Computed values

According to MACE-MPA-0 (machine-learned potential), Ga<sub>2</sub>ScAlO<sub>6</sub> [R3, no. 146] has a shear modulus (Hill average) of 84.65 GPa, a Young's modulus (Hill average) of 220.3 GPa, an elastic constant C11 of 347.3 GPa, an elastic constant C12 of 159.6 GPa, an elastic constant C13 of 103.6 GPa and an elastic constant C33 of 266.4 GPa.